Relaxed structures from a DFT study of one H2O molecule in amorphous As2Se3

They can include metastable forms, forms that only their symmetry keeps from distorting, and reference structures, such as a clean host or a free molecule. Many lattices were held, and may come from another functional. Learned potentials proposed many of the starting structures, and made any amorphous part.

A cell of the film with one added H2O (42 As, 2 H, 1 O and 63 Se atoms), relaxed in r2SCAN+rVV10:
108
Lattice="14.1079 -0.1771 -0.0477 -0.1862 14.6482 0.2747 -0.0532 0.2652 14.6009" pbc="T T T"
As 2.986 11.674 0.407
Se 4.643 9.937 0.703
As 9.633 6.19 0.817
Se 0.115 6.155 0.904
Se 2.354 6.918 1.029
As 10.613 12.57 0.958
Se 8.457 0.704 1.275
Se 2.505 0.473 1.407
As 4.602 1.72 1.438
As 12.32 0.765 1.503
Se 12.348 11.151 1.797
Se 10.369 8.181 1.925
Se 3.865 3.967 2.03
Se 6.297 6.364 1.951
As 0.093 12.917 2.079
Se 5.433 13.302 2.128
Se 8.669 11.591 2.169
Se 1.628 11.041 2.314
As 10.275 1.59 2.696
Se 13.486 2.449 2.791
As 6.937 8.438 3.021
As 7.663 13.748 3.177
As 11.991 7.416 3.589
As 7.559 5.158 3.662
Se 11.038 5.223 3.803
Se 4.781 9.455 3.763
As 1.01 1.225 3.969
As 4.113 13.37 4.138
Se 4.207 1.152 4.396
Se -0.142 13.649 4.384
Se 3.213 6.738 4.544
Se 10.127 14.485 4.549
As 6.523 1.685 5.025
Se 5.867 4.033 5.03
As 1.929 4.712 5.001
Se 7.5 7.191 4.993
Se 13.895 10.263 5.201
Se 10.901 8.673 5.357
Se 5.836 12.827 5.731
As 12.279 4.446 5.76
Se 0.087 6.092 5.826
As 2.099 10.58 5.978
Se 5.197 9.346 6.053
Se 0.184 1.793 6.199
Se 9.482 2.74 6.198
As 12.953 8.613 6.649
As 3.85 7.427 6.774
As 10.943 0.952 6.865
Se 3.022 4.144 7.047
H 7.029 4.864 6.96
O 7.773 5.383 7.324
Se 6.385 1.29 7.422
As 2.236 1.862 7.438
As 4.605 14.106 7.412
Se 11.236 5.709 7.537
As 11.006 11.581 7.454
Se 1.746 12.422 7.545
Se 2.041 8.842 7.632
Se 8.656 10.885 7.552
H 7.378 5.972 7.994
As 9.847 3.895 8.335
Se 9.151 14.254 8.364
Se 12.126 9.809 8.598
Se 6.547 8.403 8.663
As 8.962 8.819 8.721
As 13.871 3.981 8.914
Se 11.495 2.258 9.023
Se 5.173 12.671 9.273
Se 12.832 13.976 9.444
Se 1.13 6.193 9.482
As 2.925 11.736 9.529
Se 1.296 2.322 9.585
As 10.695 12.811 9.553
Se 6.181 4.383 10.3
Se 3.902 7.307 10.398
Se 9.372 6.108 10.64
Se 2.046 13.702 10.672
Se 6.617 0.815 10.803
Se 8.96 9.807 10.944
As 6.139 8.073 10.998
As 8.683 2.059 11.118
Se 12.842 4.258 11.081
As -0.142 12.756 11.094
As 4.109 5.095 11.369
As 7.66 13.472 11.637
As 0.609 5.894 11.78
Se 5.437 10.223 11.829
Se 13.716 7.883 11.934
Se 9.744 0.125 12.091
As 7.562 5.333 12.064
As 10.055 7.96 12.114
As 13.214 1.237 12.258
Se 1.191 2.46 12.95
Se 8.417 3.361 13.155
As 3.745 9.117 13.248
Se 13.436 13.572 13.232
Se 1.849 10.624 13.253
As 2.588 0.62 13.539
Se 5.011 5.772 13.52
Se 4.557 2.003 13.566
Se 9.928 11.555 13.587
Se 8.352 7.844 13.828
Se 6.524 13.233 13.782
Se 11.8 2.118 14.04
Se 11.485 5.862 14.031
As 12.873 7.847 14.188
As 7.631 11.223 14.466
As 2.92 5.081 14.587

A cell of the film with one added H2O (42 As, 2 H, 1 O and 63 Se atoms), relaxed in r2SCAN+rVV10:
108
Lattice="14.1079 -0.1771 -0.0477 -0.1862 14.6482 0.2747 -0.0532 0.2652 14.6009" pbc="T T T"
As 3.055 11.667 0.419
Se 4.691 9.9 0.655
Se 0.115 6.138 0.939
As 9.669 6.18 0.855
As 10.632 12.494 0.855
Se 2.353 6.898 1.094
Se 8.466 0.609 1.22
Se 2.561 0.458 1.41
As 12.279 0.777 1.442
As 4.655 1.709 1.455
Se 12.418 11.086 1.651
Se 6.342 6.384 1.987
Se 10.46 8.152 1.972
Se 8.655 11.445 1.955
As 0.122 12.885 2.022
Se 3.942 3.953 2.089
Se 5.49 13.273 2.145
Se 1.679 11.045 2.328
As 10.232 1.682 2.563
Se 13.505 2.424 2.718
As 6.998 8.42 3.102
As 7.758 13.601 3.107
As 12.093 7.353 3.62
As 7.621 5.145 3.699
Se 11.122 5.162 3.756
Se 4.83 9.447 3.78
As 0.986 1.184 3.928
As 4.188 13.397 4.168
Se 10.297 0.048 4.257
H 10.93 12.159 4.323
Se 13.914 13.434 4.277
Se 4.235 1.19 4.393
O 10.129 11.615 4.396
Se 3.129 6.79 4.568
H 10.452 10.706 4.555
As 1.854 4.75 4.977
As 6.551 1.726 5.066
Se 7.527 7.138 5.073
Se 6.077 4.105 5.237
Se 13.876 10.233 5.253
Se 10.968 8.508 5.447
As 12.204 4.42 5.811
Se 5.927 12.89 5.75
Se 0.022 6.064 5.949
As 2.091 10.609 6.004
Se 0.134 1.81 6.135
Se 9.459 2.685 6.14
Se 5.199 9.34 6.078
As 3.817 7.439 6.799
As 13.031 8.59 6.765
As 10.922 0.943 6.875
Se 3.048 4.092 6.932
As 2.167 1.865 7.403
As 4.625 14.142 7.405
Se 6.353 1.346 7.458
Se 10.998 5.722 7.469
Se 8.678 10.771 7.537
As 11.014 11.51 7.533
Se 1.732 12.481 7.526
Se 2.065 8.912 7.7
As 9.681 3.877 8.285
Se 9.112 14.187 8.283
Se 6.548 8.277 8.643
Se 12.143 9.763 8.708
As 8.942 8.739 8.765
As 13.743 4.024 8.894
Se 11.3 2.293 9.071
Se 5.149 12.744 9.298
Se 1.026 6.208 9.421
Se 12.752 14.006 9.424
Se 1.188 2.379 9.521
As 2.892 11.817 9.53
As 10.635 12.805 9.576
Se 6.199 4.403 10.35
Se 3.86 7.239 10.382
Se 1.992 13.794 10.637
Se 9.364 6.061 10.729
Se 6.646 0.953 10.812
As 6.084 8.05 10.972
Se 8.886 9.749 10.976
Se 12.798 4.273 11.102
As -0.176 12.809 11.066
As 8.685 2.186 11.285
As 4.1 5.055 11.403
As 7.662 13.579 11.583
As 0.615 5.867 11.744
Se 5.314 10.222 11.701
Se 13.766 7.871 11.964
Se 9.736 0.19 12.136
As 7.519 5.378 12.149
As 10.059 7.946 12.146
As 13.247 1.264 12.226
Se 1.237 2.454 12.94
As 3.708 9.132 13.202
Se 13.417 13.6 13.212
Se 8.301 3.425 13.35
Se 1.851 10.69 13.262
Se 9.973 11.57 13.433
As 2.634 0.62 13.54
Se 4.969 5.811 13.546
Se 4.594 2.011 13.578
Se 6.506 13.258 13.698
Se 8.384 7.849 13.888
Se 11.831 2.175 13.984
Se 11.501 5.857 14.041
As 12.901 7.836 14.209
As 7.647 11.224 14.256
As 2.934 5.06 14.668

A cell of the film with one added H2O (42 As, 2 H, 1 O and 63 Se atoms), relaxed in r2SCAN+rVV10:
108
Lattice="14.1079 -0.1771 -0.0477 -0.1862 14.6482 0.2747 -0.0532 0.2652 14.6009" pbc="T T T"
As 2.936 11.749 0.37
Se 4.624 10.045 0.682
As 9.56 6.281 0.776
Se 0.1 6.174 0.854
As 10.621 12.676 0.944
Se 2.334 6.947 0.984
Se 8.493 0.819 1.239
Se 2.538 0.576 1.38
As 4.656 1.789 1.393
As 12.343 0.868 1.505
Se 12.334 11.255 1.813
Se 6.121 6.55 1.876
Se 10.284 8.252 1.924
Se 3.941 4.045 1.981
As 0.08 13.021 2.074
Se 5.451 13.4 2.101
Se 8.678 11.71 2.16
Se 1.611 11.145 2.304
As 10.293 1.7 2.689
Se 13.528 2.541 2.795
As 6.811 8.623 2.919
As 7.678 13.872 3.145
As 7.468 5.343 3.528
As 11.906 7.464 3.572
Se 4.693 9.635 3.728
Se 10.933 5.286 3.866
As 1.048 1.302 3.971
As 4.146 13.511 4.119
Se 4.263 1.307 4.364
Se -0.131 13.74 4.387
Se 3.232 6.864 4.498
Se 10.137 14.582 4.528
As 2.011 4.802 4.947
Se 7.385 7.361 4.88
As 6.575 1.841 5.014
Se 5.974 4.212 5.108
Se 13.85 10.36 5.196
Se 10.857 8.749 5.341
As 12.342 4.488 5.71
Se 0.116 6.169 5.658
Se 5.879 12.954 5.695
As 2.065 10.667 5.942
Se 5.168 9.51 6.013
Se 0.261 1.844 6.219
Se 9.576 2.802 6.249
As 12.932 8.662 6.604
H 8.768 6.06 6.74
As 3.868 7.553 6.732
As 11.035 0.993 6.861
H 7.445 5.242 6.868
Se 3.014 4.314 7.059
Se 6.437 1.403 7.403
As 2.341 1.988 7.408
O 8.183 5.621 7.381
As 4.65 14.222 7.385
Se 8.696 10.989 7.519
As 11.055 11.637 7.46
Se 1.79 12.523 7.508
Se 11.438 5.719 7.59
Se 2.022 8.923 7.589
As 9.993 3.926 8.39
Se 9.233 14.322 8.366
Se 6.482 8.66 8.636
Se 12.13 9.819 8.582
As 8.904 8.913 8.701
As 13.978 4.015 8.915
Se 11.628 2.259 9.026
Se 5.221 12.781 9.238
Se 12.918 13.993 9.445
Se 1.151 6.279 9.492
As 2.987 11.799 9.47
Se 1.448 2.389 9.589
As 10.76 12.865 9.565
Se 6.216 4.517 10.211
Se 3.885 7.415 10.37
Se 9.395 6.257 10.603
Se 2.116 13.719 10.69
Se 6.669 0.912 10.755
As 6.121 8.192 10.939
Se 8.972 9.932 10.916
As 8.736 2.147 11.089
Se 12.902 4.282 11.063
As -0.075 12.775 11.11
As 4.135 5.183 11.293
As 7.695 13.568 11.627
As 0.617 5.981 11.784
Se 5.414 10.32 11.84
Se 13.652 7.937 11.919
As 7.581 5.443 11.991
Se 9.772 0.217 12.099
As 10.041 8.088 12.108
As 13.259 1.274 12.242
Se 1.234 2.513 12.906
Se 8.432 3.472 13.099
As 3.746 9.182 13.239
Se 13.495 13.616 13.239
Se 1.804 10.641 13.262
As 2.634 0.683 13.516
Se 4.604 2.066 13.522
Se 5.025 5.848 13.455
Se 9.93 11.651 13.575
Se 8.307 7.959 13.793
Se 6.536 13.341 13.76
Se 11.856 2.193 14.019
Se 11.425 5.927 14.026
As 12.844 7.891 14.187
As 2.956 5.126 14.539
As 7.637 11.332 14.453

A cell of the film with one added H2O (42 As, 2 H, 1 O and 63 Se atoms), relaxed in r2SCAN+rVV10:
108
Lattice="14.1079 -0.1771 -0.0477 -0.1862 14.6482 0.2747 -0.0532 0.2652 14.6009" pbc="T T T"
As 2.963 4.779 0.083
As 3.083 11.615 0.463
Se 4.733 9.863 0.702
As 10.7 12.541 0.752
As 9.687 6.108 0.909
Se 0.141 6.127 1.018
Se 2.379 6.893 1.117
Se 8.549 0.574 1.41
Se 2.614 0.362 1.469
As 12.396 0.672 1.549
As 4.656 1.7 1.463
Se 12.384 11.138 1.755
Se 8.791 11.464 1.916
Se 6.314 6.326 2.003
Se 10.458 8.114 1.976
Se 3.857 3.901 2.119
As 0.175 12.856 2.054
Se 5.528 13.226 2.165
Se 1.693 10.977 2.353
Se 13.584 2.398 2.745
As 10.374 1.434 2.827
As 7.004 8.402 3.065
As 7.761 13.469 3.155
As 7.619 5.11 3.685
As 12.073 7.354 3.652
Se 11.144 5.147 3.781
Se 4.834 9.384 3.809
As 1.086 1.195 3.971
As 4.207 13.38 4.188
Se 4.286 1.169 4.408
Se -0.074 13.613 4.354
Se 3.161 6.719 4.619
H 9.096 10.223 4.551
O 8.157 10.463 4.651
Se 10.254 14.328 4.693
Se 7.647 7.135 5.004
As 6.598 1.711 5.107
As 1.862 4.703 5.065
Se 6.107 4.083 5.278
Se 13.897 10.255 5.263
Se 10.963 8.549 5.464
H 8.045 10.518 5.624
As 12.228 4.406 5.835
Se 5.923 12.866 5.795
Se 0.038 6.051 6.003
As 2.106 10.59 6.04
Se 9.493 2.622 6.087
Se 5.194 9.287 6.105
Se 0.169 1.782 6.172
As 10.931 0.842 6.798
As 3.811 7.404 6.846
As 13.027 8.611 6.756
Se 3.068 4.048 7.013
As 4.623 14.124 7.437
Se 6.366 1.323 7.496
As 2.165 1.836 7.5
Se 10.97 5.69 7.46
As 10.941 11.512 7.548
Se 1.729 12.452 7.574
Se 2.046 8.88 7.723
Se 8.578 10.877 7.89
As 9.685 3.8 8.247
Se 9.122 14.193 8.329
Se 6.548 8.201 8.692
Se 12.125 9.788 8.691
As 8.936 8.673 8.799
As 13.697 3.998 8.954
Se 11.314 2.289 9.097
Se 5.144 12.682 9.309
Se 1.028 6.178 9.475
Se 12.766 14.038 9.473
Se 1.137 2.354 9.593
As 2.884 11.788 9.578
As 10.667 12.816 9.599
Se 6.142 4.338 10.36
Se 3.852 7.224 10.442
Se 9.339 5.938 10.707
Se 1.994 13.775 10.684
Se 6.582 0.839 10.817
As 6.101 7.97 11.021
Se 8.952 9.603 11.027
As -0.185 12.795 11.08
As 8.627 2.099 11.204
Se 12.781 4.267 11.168
As 4.066 5.022 11.44
As 7.645 13.492 11.568
As 0.62 5.837 11.792
Se 5.41 10.159 11.77
Se 13.772 7.841 12.027
Se 9.729 0.129 12.052
As 7.503 5.272 12.147
As 10.099 7.767 12.164
As 13.164 1.227 12.334
Se 1.145 2.414 13.069
Se 13.379 13.544 13.246
Se 8.311 3.301 13.292
As 3.761 9.086 13.251
Se 1.91 10.648 13.279
Se 10.019 11.516 13.383
As 2.575 0.578 13.594
Se 4.529 1.976 13.584
Se 4.978 5.736 13.58
Se 6.563 13.185 13.722
Se 8.415 7.73 13.895
Se 11.734 2.043 14.133
Se 11.537 5.768 14.12
As 7.711 11.155 14.249
As 12.896 7.782 14.26

A cell of the film with one added H2O (42 As, 2 H, 1 O and 63 Se atoms), relaxed in r2SCAN+rVV10:
108
Lattice="14.5359 -0.3876 0.4641 -0.3827 14.5631 0.4318 0.491 0.4593 14.5734" pbc="T T T"
Se 4.596 5.963 0.412
As 11.494 2.181 0.464
As 1.635 10.496 0.531
Se 1.29 1.676 0.639
As 2.3 14.265 0.801
As 7.269 1.142 1.183
Se 1.539 8.159 1.201
Se 8.747 12.935 1.371
As 6.492 12.05 1.463
Se 11.271 6.709 1.838
Se 5.877 2.912 2.057
As 5.898 8.584 2.059
As 12.922 4.989 2.395
As 12.675 8.648 2.351
Se 3.091 11.141 2.385
As 9.214 3.743 2.535
Se 1.879 4.888 2.494
Se 10.798 10.201 2.453
Se 7.664 7.013 2.592
Se 5.497 13.96 2.593
As 4.211 5.505 2.748
As 12.551 11.914 2.741
As 2.122 2.432 2.752
Se 8.759 1.423 3.068
Se 6.661 10.507 3.345
Se 11.474 3.317 3.359
Se 4.157 7.801 3.568
Se 11.528 13.829 3.714
Se 0.1 2.209 4.031
As 1.289 10.861 3.967
Se 0.65 13.152 4.48
Se 13.293 8.386 4.668
As 6.978 6.463 4.855
As 0.979 4.018 5.425
Se 8.759 4.95 5.449
As 11.318 7.203 5.425
Se 8.044 8.459 5.727
Se 9.284 11.408 5.713
As 4.876 12.481 5.707
Se 2.684 10.272 5.857
Se 6.782 13.981 5.903
Se 3.101 2.91 5.984
Se 12.418 5.117 6.042
As 12.114 13.873 6.068
Se 10.253 0.139 6.168
Se 1.11 6.995 6.478
As 11.535 11.496 6.547
As 1.201 13.586 6.759
Se 10.492 2.293 7.04
Se 4.532 6.083 7.031
Se 3.524 14.08 6.952
Se 5.855 11.028 7.404
As 7.855 12.425 7.406
Se 8.33 5.418 7.714
Se 11.161 8.102 7.656
As 1.643 11.36 7.712
As 8.752 7.83 7.926
Se 14.12 9.736 7.92
Se 14.395 3.24 7.979
As 13.679 5.552 8.031
Se 5.494 2.4 8.091
As 2.534 6.549 8.329
As 3.179 3.138 8.39
As 5.684 7.382 8.718
Se 11.291 12.118 8.849
Se 3.587 8.704 8.915
Se 1.746 1.243 9.123
As 10.462 1.931 9.435
Se 11.311 4.167 9.748
Se 6.596 14.129 9.72
As 12.793 10.414 9.79
As 6.336 1.684 10.226
Se 5.455 5.525 10.212
As 7.695 10.809 10.229
Se 8.422 2.951 10.295
Se 0.341 4.671 10.772
Se 14.335 11.937 10.931
As 1.819 9.492 11.001
As 0.989 2.366 11.176
Se 9.8 10.108 11.183
Se 8.878 6.5 11.546
As 3.882 0.706 11.64
Se 3.342 11.343 11.597
Se 6.483 9.29 11.7
As 7.032 12.822 11.682
Se 3.219 3.059 11.755
Se 12.568 13.182 11.847
As 12.524 4.292 11.877
Se 2.764 7.637 12.139
As 6.591 6.179 12.225
Se 9.163 13.782 12.227
Se 12.173 2.07 12.66
As 8.639 8.625 12.7
Se 6.743 3.882 12.937
H 12.25 8.478 12.853
O 11.387 8.042 12.978
Se 14.63 9.323 13.303
Se 1.619 14.259 13.315
Se 5.207 0.71 13.684
Se 4.098 10.75 13.702
H 11.47 7.58 13.831
As 0.984 7.704 13.812
As 12.059 11.839 13.809
As 9.531 12.108 13.905
As 5.036 3.988 14.652
Se 10.093 4.118 14.731
Se 13.787 4.247 14.899
Se 12.881 13.58 15.228

A cell of the film with one added H2O (42 As, 2 H, 1 O and 63 Se atoms), relaxed in r2SCAN+rVV10:
108
Lattice="14.5359 -0.3876 0.4641 -0.3827 14.5631 0.4318 0.491 0.4593 14.5734" pbc="T T T"
Se 4.61 5.968 0.372
As 1.493 10.38 0.429
Se 1.313 1.712 0.66
As 2.306 14.29 0.806
Se 1.456 8.048 1.103
As 7.261 1.138 1.188
Se 8.791 12.934 1.415
As 6.516 12.076 1.479
Se 11.38 6.76 1.567
As 5.906 8.631 2.038
Se 5.88 2.924 2.05
As 12.928 5.03 2.302
As 12.722 8.684 2.274
Se 2.924 11.115 2.257
As 9.21 3.766 2.475
Se 1.897 4.932 2.518
Se 10.847 10.23 2.515
Se 7.714 7.096 2.556
As 4.232 5.535 2.712
As 12.638 11.911 2.742
Se 5.551 13.946 2.662
As 2.138 2.48 2.768
Se 8.77 1.452 3.049
Se 11.464 3.412 3.339
Se 6.494 10.565 3.391
Se 4.155 7.834 3.51
Se 11.686 13.88 3.69
Se 0.089 2.302 4.015
As 1.319 11.095 4.053
Se 13.387 8.282 4.552
Se 1.364 13.469 4.564
As 7.014 6.516 4.801
As 11.394 7.149 5.337
Se 8.799 5.001 5.393
As 1.102 3.94 5.504
Se 9.191 11.619 5.627
Se 8.027 8.512 5.737
Se 2.759 10.252 5.824
Se 12.498 5.093 6.011
Se 10.34 0.255 6.053
Se 3.019 2.524 6.113
As 12.177 13.878 6.068
As 4.811 12.723 6.165
Se 6.695 14.255 6.186
Se 1.142 7.03 6.471
As 11.444 11.523 6.454
Se 4.529 5.995 6.968
As 1.168 13.509 6.953
Se 10.613 2.344 7.06
As 7.973 12.651 7.455
Se 11.162 8.087 7.562
Se 6.012 11.161 7.583
Se 8.348 5.4 7.662
Se 13.988 9.685 7.72
As 1.576 11.186 7.677
Se 3.39 13.801 7.84
As 8.763 7.808 7.899
Se 14.436 3.259 8.025
As 13.724 5.575 8.012
Se 5.471 2.301 8.193
As 2.577 6.55 8.3
As 3.158 3.064 8.459
As 5.74 7.298 8.614
Se 11.204 12.056 8.785
Se 3.69 8.676 8.854
Se 1.673 1.265 9.353
As 10.539 1.937 9.456
As 12.736 10.34 9.644
Se 11.314 4.189 9.775
Se 6.413 14.024 9.888
Se 5.516 5.453 10.134
H 12.322 7.371 10.15
As 7.861 10.87 10.19
As 6.354 1.659 10.332
Se 8.461 2.905 10.284
Se 0.272 4.779 10.794
Se 14.302 11.813 10.838
As 1.79 9.376 10.913
O 12.37 6.995 11.043
Se 9.856 10.045 11.307
As 0.968 2.531 11.352
Se 6.428 9.3 11.399
Se 8.88 6.52 11.519
H 12.924 7.604 11.565
Se 3.164 11.327 11.556
As 3.861 0.841 11.661
Se 3.237 3.213 11.796
As 7.113 12.729 11.787
Se 12.586 13.088 11.814
As 12.459 4.303 11.952
Se 2.855 7.588 12.057
As 6.586 6.132 12.173
Se 9.195 13.818 12.269
Se 12.198 2.012 12.642
As 8.421 8.61 12.642
Se 6.78 3.875 12.946
Se 14.515 9.009 13.125
Se 1.613 14.35 13.311
Se 3.982 10.711 13.629
Se 5.205 0.765 13.705
As 1.038 7.496 13.682
As 12.103 11.805 13.82
As 9.579 12.129 13.941
As 5.044 3.984 14.638
Se 10.099 4.079 14.679
Se 13.789 4.181 14.869
As 11.975 2.583 15.011
Se 12.965 13.555 15.214

A cell of the film with one added H2O (42 As, 2 H, 1 O and 63 Se atoms), relaxed in r2SCAN+rVV10:
108
Lattice="14.5359 -0.3876 0.4641 -0.3827 14.5631 0.4318 0.491 0.4593 14.5734" pbc="T T T"
Se 4.579 5.967 0.428
As 11.51 2.117 0.515
As 1.573 10.421 0.491
Se 1.296 1.582 0.678
As 2.355 14.204 0.869
As 7.235 1.14 1.21
Se 1.468 8.086 1.17
As 6.43 12.053 1.534
Se 8.696 12.908 1.497
Se 11.355 6.723 1.643
Se 5.854 2.926 2.066
As 5.854 8.575 2.088
As 12.672 8.664 2.332
Se 3.048 11.084 2.334
Se 1.88 4.805 2.419
As 12.908 5.008 2.404
As 9.192 3.766 2.495
Se 7.634 7.011 2.592
Se 10.754 10.15 2.589
Se 5.432 13.985 2.638
As 2.123 2.36 2.786
As 4.188 5.485 2.759
As 12.508 11.866 2.841
Se 8.741 1.454 3.075
Se 11.42 3.394 3.418
Se 6.596 10.493 3.398
Se 4.102 7.779 3.579
Se 11.511 13.83 3.752
As 1.279 10.836 3.96
Se 0.125 2.192 4.12
Se 0.61 13.129 4.423
Se 13.335 8.273 4.619
As 6.97 6.457 4.863
As 1.01 4.112 5.354
As 11.336 7.144 5.382
Se 8.748 4.954 5.495
Se 8.033 8.472 5.693
Se 9.268 11.39 5.727
As 4.885 12.49 5.662
Se 6.798 13.99 5.809
Se 3.221 3.159 5.869
Se 2.703 10.324 5.855
Se 12.432 5.083 6.083
As 12.073 13.899 6.105
Se 10.233 0.225 6.176
Se 1.118 7.108 6.419
As 11.506 11.517 6.569
As 1.218 13.652 6.667
Se 3.541 14.192 6.762
Se 4.568 6.138 7.03
Se 10.527 2.305 7.187
Se 5.845 11.087 7.431
As 7.842 12.48 7.366
Se 11.18 8.12 7.582
Se 8.333 5.484 7.747
As 1.669 11.455 7.691
As 8.773 7.893 7.892
Se 14.138 9.85 7.89
Se 5.598 2.425 7.966
Se 14.599 3.396 8.017
As 13.723 5.654 8.015
As 3.311 3.201 8.301
As 2.529 6.601 8.272
H 13.347 1.279 8.628
As 5.668 7.436 8.75
Se 1.885 1.274 8.873
Se 3.565 8.732 8.92
Se 11.217 12.081 8.888
O 12.938 0.734 9.324
H 12.358 14.44 9.336
As 10.371 1.927 9.607
Se 7.151 14.395 9.61
Se 11.393 4.115 9.85
As 12.803 10.408 9.794
As 6.41 1.757 10.128
Se 5.388 5.552 10.22
As 7.835 10.863 10.152
Se 8.377 3.161 10.285
Se 0.428 4.527 10.806
As 1.047 2.188 10.989
As 1.704 9.476 11
Se 14.263 11.94 11.005
Se 9.813 10.104 11.327
Se 8.79 6.565 11.498
As 7.11 12.933 11.504
Se 6.413 9.444 11.556
Se 3.258 11.307 11.575
As 3.919 0.512 11.678
Se 3.233 2.849 11.737
As 12.629 4.18 11.948
Se 12.428 13.048 11.975
Se 2.67 7.601 12.087
As 6.525 6.153 12.242
Se 9.158 13.79 12.409
Se 12.274 1.957 12.741
As 8.415 8.648 12.688
Se 6.695 3.87 12.952
Se 14.536 9.262 13.28
Se 1.666 14.123 13.398
Se 5.247 0.625 13.706
Se 4.037 10.683 13.662
As 0.902 7.645 13.773
As 11.964 11.699 13.944
As 9.443 12.062 14.047
As 4.994 4 14.674
Se 10.139 4.076 14.709
Se 13.839 4.145 14.999
Se 12.866 13.46 15.286

A cell of the film with one added H2O (42 As, 2 H, 1 O and 63 Se atoms), relaxed in r2SCAN+rVV10:
108
Lattice="14.5359 -0.3876 0.4641 -0.3827 14.5631 0.4318 0.491 0.4593 14.5734" pbc="T T T"
Se 1.47 1.932 0.624
As 1.446 10.364 0.602
As 2.394 14.469 0.78
As 7.349 1.201 1.036
Se 8.93 12.954 1.123
Se 1.581 8.045 1.279
As 6.648 12.087 1.285
Se 5.959 2.989 1.886
Se 11.473 6.721 1.973
As 5.955 8.667 1.953
As 9.33 3.764 2.413
As 13.092 4.916 2.367
Se 7.784 7.125 2.428
Se 2.846 11.222 2.388
As 12.862 8.666 2.479
Se 10.984 10.248 2.477
Se 5.764 13.939 2.545
Se 2.043 5.025 2.673
As 4.377 5.618 2.659
As 2.281 2.573 2.776
As 12.711 11.994 2.849
Se 8.789 1.465 2.956
Se 11.573 3.255 3.232
Se 6.614 10.626 3.231
Se 4.311 7.89 3.543
Se 11.62 13.913 3.729
Se 0.183 2.37 3.936
As 1.156 11.101 4.099
As 7.06 6.489 4.65
Se 1.057 13.449 4.723
Se 13.334 8.438 4.82
Se 8.848 4.951 5.183
As 11.356 7.145 5.402
As 1.163 3.88 5.579
Se 8.103 8.432 5.648
Se 9.139 11.602 5.561
Se 12.465 5.05 5.947
Se 2.541 10.216 5.875
Se 10.164 0.132 6.119
As 4.604 12.744 6.06
As 12.058 13.935 6.116
Se 2.962 2.325 6.158
Se 6.548 14.19 6.289
As 11.384 11.559 6.463
Se 1.026 6.985 6.563
Se 4.384 6.004 6.88
Se 10.266 2.298 6.98
Se 5.795 10.959 7.134
As 1.008 13.432 7.119
Se 8.244 5.196 7.442
As 7.754 12.411 7.397
Se 11.068 7.886 7.69
As 8.659 7.583 7.815
As 1.382 11.078 7.78
Se 13.77 9.526 7.93
Se 3.283 13.639 7.918
Se 14.325 3.115 7.959
As 13.618 5.439 8.017
Se 5.487 2.184 8.169
As 2.529 6.527 8.346
As 5.643 7.394 8.41
As 3.215 3.015 8.454
Se 11.012 12.04 8.775
Se 3.599 8.692 8.888
Se 1.707 1.269 9.441
As 10.453 1.883 9.355
Se 11.335 4.124 9.622
As 12.403 10.294 9.74
Se 7.526 9.924 9.829
Se 5.618 5.58 9.994
Se 6.711 14.011 10.08
As 6.428 1.672 10.329
Se 8.505 2.935 10.331
Se 0.327 4.869 10.714
Se 14.174 11.649 10.751
As 1.522 9.188 11.103
Se 8.934 6.715 11.287
As 1.047 2.648 11.376
As 3.911 0.964 11.614
As 9.085 9.144 11.566
As 6.136 10.874 11.557
Se 3.332 3.357 11.69
As 12.494 4.341 11.773
Se 2.469 11.365 11.766
Se 9.528 12.744 11.926
Se 12.893 13.199 11.933
As 6.638 6.446 12
Se 3 7.666 12.182
As 7.166 13.075 12.234
Se 12.245 2.093 12.525
Se 6.93 4.188 12.811
Se 7.354 9.575 13.194
Se 14.353 8.441 13.321
Se 1.665 14.539 13.31
Se 5.275 0.912 13.648
Se 3.79 10.914 13.62
H 9.99 7.208 13.803
As 1.32 7.286 13.905
As 12.543 11.855 13.918
O 9.928 8.145 14.054
As 9.997 11.721 14.081
As 5.151 4.108 14.468
Se 10.152 4.078 14.598
H 10.718 8.312 14.595
Se 13.838 4.297 14.775
As 12.076 2.643 14.916
Se 5.091 6.545 14.876
Se 13.142 13.676 15.347
